Calculated properties

Compound & System & Functional & Remark & Result \\
\hline
amorphous SiO2 surface bearing 4.1 OH groups per nm² & reaction Ru(chd)(CO)3 → Ru(chd)(CO)2* + CO (Ru(chd)(CO)3 = tricarbonyl(1,3-cyclohexadiene)ruthenium) at a full inhibitor layer of bis(dimethylamino)dimethylsilane (bound by SiMe2(NMe2)2 + H* → SiC4H12N* + C2H7N; 2.1 per nm²), less one molecule per cell,, lateral cell area 1.45 nm², under 10 Pa of gas & transition-state theory on ωB97M-V//r2SCAN+rVV10 & not checked against measurements; one patch of a glass that a learned potential made; the reference layer relaxed to a lower form; the slab has a lower form; with estimated vibrations & Arrhenius Ea of the reaction from the adsorbed state at 250 °C 1.40 eV; common logarithm of the forward reaction rate coefficient (per second, from the adsorbed state) at 250 °C 1.0; base-10 logarithm of the reverse rate coefficient in s⁻¹ at 250 °C 10.1; EA (Arrhenius) for volatile product desorption at 250 °C 0.22 eV; log10(k_des/s⁻¹) of the gaseous product at 250 °C 11.4; lg of the reactive collision probability at the surface at 250 °C -10.7 \\
clean (110) facet of W & reaction Mo(NMe2)4 → C8H23MoN4* + H* (by C-H scission; Mo(NMe2)4 = tetrakis(dimethylamido)molybdenum) at a full inhibitor layer of acetic acid (bound by AcOH → C2H3O2* + ½ H2; 7.4 per nm²), lateral cell area 1.48 nm², under 10 Pa of gas & transition-state theory on rev-vdW-DF2//r2SCAN+rVV10 & not checked against measurements; from a constrained structure, not a true saddle; the inhibitors move aside, over an unknown barrier; with estimated vibrations & Arrhenius Ea of the reaction from the adsorbed state at 250 °C 4.83 eV; common logarithm of the forward reaction rate coefficient (per second, from the adsorbed state) at 250 °C -38.0; lg of the reactive collision probability at the surface at 250 °C -53.1 \\